{"formula": "gas-phase dissociative electron attachment e⁻ + GaMe2Et → GaMeEt⁻ + CH3", "xc": "PBE0-D3(BJ)//ωB97X-D3(BJ)", "remark": "not checked against measurements", "thermochemical reaction threshold ΔE(0 K) [eV]": 2.19}
{"formula": "InGaZnO4", "sg": "P2/m", "case": "interstitial Fe, with its cations ordered, in the lowest form on its migration path", "xc": "PBEsol", "remark": "the supercell may bias an open shell's anisotropy; not checked against measurements", "lowest principal value of the elastic dipole tensor for q = +3, EF = E_VBM (positive = expansive) [eV]": 9.3, "middle eigenvalue of the elastic dipole tensor, charge state +3, EF at the valence band maximum (positive for lattice expansion) [eV]": 16.9, "maximum principal elastic dipole, charge +3, EF − E_VBM = 0 (positive for expansion) [eV]": 40.2}
{"formula": "isolated slab with 3 metal-atom layers built from bulk ferroelectric Pca21 Hf0.5Zr0.5O2 in the (111) orientation", "case": "polar axis c, Hf and Zr in alternate planes, with 4 × (O replaced by 2 F) on each face per 45 Å² cell", "xc": "one-shot HSE06 on r2SCAN+rVV10 orbitals and geometries", "remark": "not checked against measurements; it may have no barrier to the lower form; only metastable", "ionization potential change ΔI compared with the bare slab (bulk valence band top to vacuum level, both faces averaged) [eV]": 1.71}
{"formula": "substitutional Sb on the Ge site in a freestanding puckered GeSe monolayer", "xc": "r2SCAN+rVV10", "remark": "a lower bound, as the guest's own compounds aren't counted; not checked against measurements", "defect formation energy in the neutral charge state, Ge-rich limit, elemental solid Sb reference [eV]": 0.90, "defect formation energy in the neutral charge state, Se-rich limit, elemental solid Sb reference [eV]": 0.74}
{"formula": "hfac adsorbed on Ru(0001)", "case": "hfac: hexafluoroacetylacetonate", "xc": "rev-vdW-DF2", "total net Bader charge summed over the adsorbate atoms [e]": -1.40, "work function shift on adsorption at 1 adsorbate per 1.59 nm² [eV]": 0.17, "largest harmonic frequency of the adsorbed species [cm^-1]": 3085}
{"formula": "gas-phase dissociative ionization e⁻ + AlMe3(C2H4) → AlMe2(C2H4)⁺ + CH3 + 2 e⁻", "xc": "B2GP-PLYP-D3(BJ)//ωB97X-D3(BJ)", "remark": "not checked against measurements", "thermochemical reaction threshold ΔE(0 K) [eV]": 8.84}
{"formula": "elementary step CH3CHCH3* + * → CH3CCH3* + H* on C54-TiSi2(111) with Si termination", "xc": "optB88-vdW//rev-vdW-DF2", "remark": "the same calculation in rev-vdW-DF2 missed its lab check", "transition-state energy relative to the adsorbed reactant [eV]": 0.95}
{"formula": "hexagonal La2O3", "case": "Ru atom occupying a La lattice site", "xc": "DD-RSH-CAM", "remark": "less sure for a partly filled d or f shell; r2SCAN misplaces the host's 4f levels; an unsure finite-size correction; the carriers may be the host's own; a charge may not be stable; the host's gap may be too wide", "(5+/2+) level relative to the valence band maximum [eV]": 1.55, "(5+/2+) level's depth below the conduction band minimum [eV]": 4.74}
{"formula": "gas-phase reaction Ti(MeCp)(OH)3 → Ti(MeCp)(OH)2 + OH", "xc": "a collision-limit estimate on ωB97M(2)//PBE0-D3(BJ)", "remark": "not checked against measurements", "upper-limit estimate of log10(k∞ / s⁻¹) at T = 200 °C": -26.2, "upper-limit estimate of log10(k∞ / s⁻¹) at T = 300 °C": -18.5, "upper-limit estimate of log10(k∞ / s⁻¹) at T = 400 °C": -13.1}
{"formula": "amorphous oxide with a metal composition of In:Ga:Zn = 5:1:6", "case": "Zn atom (bonded to 4 O; 3.76 Å from the defect) at interstitial H (charge -1; as H on metal; nearest metals Zn at 1.7 Å, Zn at 1.7 Å, Ga at 2.8 Å, Zn at 3.0 Å and In at 3.1 Å)", "xc": "r2SCAN", "remark": "not checked against measurements; a learned potential made the glass; usually not the lowest form at this charge; without the cell's charged background, about 0.2 eV higher per unit of positive charge; with the core hole its sign may differ", "initial-state chemical shift of the Zn 1s binding energy from its mean in the defect-free film [eV]": -0.19, "Zn 1s binding energy shift in the initial-state approximation, relative to the same atom without the defect [eV]": 0.04}
{"formula": "monoclinic HfO2", "sg": "P21/c", "case": "P on Hf's site, charge +1, C1 symmetry, local vibrational mode: the 3rd highest of 4, mainly a stretch of O-P", "xc": "HSE06 at r2SCAN's lattice", "remark": "its lab check passed, but had no case like this", "harmonic frequency [cm^-1]": 970}
{"formula": "HCO adsorbed on Mo(110) precovered with 1.7 PhEt per nm²", "case": "1.75 nm² cell, PhEt: ethylbenzene", "xc": "RPBE//rev-vdW-DF2", "remark": "the same calculation in rev-vdW-DF2 missed its lab check on clean surfaces; the search may have missed a lower arrangement of the layer; the clean surface's cell may differ in width", "change in adsorption energy relative to the clean surface (positive = weaker binding) [eV]": 0.08}
{"formula": "Σ99 (557)[1-10] symmetric tilt grain boundary in diamond-cubic Ge", "xc": "r2SCAN", "remark": "not checked against measurements; a lower structure may exist; may not be converged; may depend on the cell's size", "interfacial work of separation [J m⁻²]": 2.00}
{"formula": "the reaction WO(OH)Cl2* → WOCl2* + OH* on W(110)", "xc": "r2SCAN+rVV10//rev-vdW-DF2", "remark": "this method puts whole depositions too far uphill", "ΔE of reaction with adsorbates at infinite separation [eV]": -0.24}
{"formula": "aqueous equilibrium [B(OH)4]⁻ + C6H6O2 ⇌ [B(C6H4O2)(OH)2]⁻ + 2 H2O", "case": "ligand, in any protonation state: catecholate", "xc": "ωB97M-V/C-PCM//B3LYP-D4 with no outer waters", "remark": "not checked against measurements, and ωB97M-V/SMD's mean absolute error on binding constants is 8.1 log units", "log10(Keq) at T = 25 °C": 8.6}
{"formula": "the gas-phase reaction Ni(Me-amd)2 → Ni(Me-amd) + Me-amd", "case": "Me-amd: N,N'-dimethylacetamidinato", "xc": "a collision-limit estimate on CCSD(T)//PBE0-D3(BJ)", "remark": "not checked against measurements; the program warned about an electronic state", "upper-limit estimate of log10(k∞ / s⁻¹) at T = 200 °C": -24.0, "upper-limit estimate of log10(k∞ / s⁻¹) at T = 300 °C": -16.1, "upper-limit estimate of log10(k∞ / s⁻¹) at T = 400 °C": -10.5}
{"formula": "bare Cu(111)", "case": "(2,4-dimethylpentadienyl)(ethylcyclopentadienyl)ruthenium adsorbed, 0.88 nm² cell", "xc": "transition-state theory on optB88-vdW//r2SCAN+rVV10", "remark": "not checked against measurements; crowded by its periodic images", "Ea(molecular desorption, 250 °C) in the Arrhenius rate law [eV]": 1.10, "decadic logarithm of the molecular desorption rate constant in s⁻¹ at 150 °C": 4.2, "decadic logarithm of the molecular desorption rate constant in s⁻¹ at 250 °C": 6.7, "decadic logarithm of the molecular desorption rate constant in s⁻¹ at 350 °C": 8.4, "decadic logarithm of the molecular desorption rate constant in s⁻¹ at 450 °C": 9.6}
{"formula": "3C-SiC", "case": "Ba atom occupying a C lattice site", "xc": "r2SCAN", "remark": "the spin is unsure", "Ba local moment for q = +1 (PAW sphere) [μ_B]": 0.01}
{"formula": "amorphous In-Ga-Zn oxide (In:Ga:Zn = 2:1:3)", "case": "O atom (bonded to 2 In and 1 Zn at 1.89 to 2.12 Å), defect-free, quenched sample 1", "xc": "HSE06 on r2SCAN geometries", "remark": "such values missed their lab check; a learned potential made the glass", "nuclear quadrupole coupling constant C_Q of ¹⁷O [MHz]": 4.10}
{"formula": "WSi2", "sg": "I4/mmm", "case": "free-standing 0.46 nm diameter [100] nanowire, 4 atoms per repeat, as W2Si2", "xc": "RPBE on rescaled r2SCAN geometries", "remark": "the relaxation wasn't fully converged; functionals differ widely on its moments", "maximum atomic magnetic moment [μ_B]": 0.07, "lowest site magnetic moment (largest moment taken as positive) [μ_B]": 0.00, "Σμ_i over all atoms in the 4-atom cell [μ_B]": 0.14}
{"formula": "aqueous complex formation ([Sn(H2O)5]^2+ + C6H5N3 = [Sn(C6H5N3)(H2O)3]^2+ + 2 H2O)", "case": "ligand, in any protonation state: benzotriazole", "xc": "r2SCAN-D4/SMD//B3LYP-D4 with 12 explicit outer waters", "remark": "the same calculation in ωB97M-V/SMD missed its lab check; the method's mean absolute error on like measurements is 1.9 log units", "log10 of the stability constant at 25 °C": -1.5}
{"formula": "zinc-blende BP", "sg": "F-43m", "case": "interstitial Ni, neutral", "xc": "PBEsol (partly with r2SCAN force constants) + T-matrix", "remark": "not checked against measurements", "phonon-scattering resonance frequency f_res [THz]": 3.0}
{"formula": "gaseous YCl3(CO)", "case": "name: carbonyltrichloroyttrium", "xc": "PBE0-D3(BJ)//ωB97X-D3(BJ)", "remark": "not checked against measurements", "vertical ionisation energy (VIE) [eV]": 10.73, "first adiabatic ionization energy [eV]": 10.19, "E(neutral) − E(anion) with both at the neutral equilibrium geometry [eV]": 1.07, "electron affinity E(optimized neutral) − E(optimized anion) [eV]": 2.00, "vertical electron detachment energy of the anion [eV]": 2.77}
{"formula": "surface step Rh(CH2CHCH2)* + O* → Rh(CH2CHCH)* + OH* on the (111) face of rhodium", "xc": "r2SCAN+rVV10//rev-vdW-DF2", "remark": "this method puts whole depositions too far uphill; the slab's lower magnetic state isn't used", "ΔE of reaction with adsorbates at infinite separation [eV]": -0.08}